crystal  space group  case  functional  remark  formation energy [eV per atom]
calcium ruthenium copper silicide CaRuCuSi2  F222, No. 22  F222 site ordering  PBEsol  -  -0.6
Br2IK  R-3m, No. 166  -  PBEsol  -  -1.1
lead zinc selenide Pb3Zn4Se7  Cm, No. 8  -  r2SCAN+SOC  doubtful: it includes the strain energy of another functional's geometry  -0.6
CaO8Sb2Sn  Cmmm, No. 65  -  MACE-MPA-0 (machine-learned potential)  -  -1.9
Nb3VS8  P-6m2  -  HSE06+D3(BJ)  -  -1.2
Hf3Rh2AuAl3  P-62m  -  MS-B86bl  -  -0.8
V3Ir2  P4/mmm  -  r2SCAN  -  -0.5
cesium gadolinium oxide CsGdO2  P63/mmc, No. 194  -  SOGGA  -  -2.6
cesium scandium bromide Cs2ScBr5  P4/mmm, No. 123  -  HSE06  -  -2.0
ordered HgTe0.5S0.5  P4/mmm, No. 123  -  PET-OMat-S (machine-learned potential)  -  0.1
LaRb2SSbTe3  Pm, No. 6  -  AM05  doubtful: it includes the strain energy of another functional's geometry  -1.1
CaI2O2Sr2  C2/m, No. 12  -  r2SCAN-L  doubtful: it includes the strain energy of another functional's geometry  -2.5
SnGeO3  Cmcm  -  MACE-MPA-0 (machine-learned potential)  -  -1.5
GeNO2Y  Imma, No. 74  -  HSE06  doubtful: it includes the strain energy of another functional's geometry  -1.9
BrFNa  I4/mmm, No. 139  -  r2SCAN  -  -1.9
Nb-Cu-Al compound NbCu2Al6  Fmmm, No. 69  -  MACE-MPA-0 (machine-learned potential)  -  -0.2